{"formula": "Zr-Nb compound ZrNb7", "sg": "P2/m, no. 10", "case": "-0.75% equibiaxial strain in (100)", "xc": "ADP (force field)", "strain-induced change in total energy [meV/atom]": 1.454, "half-trace of the in-plane stress tensor (compression negative) [GPa]": -1.729}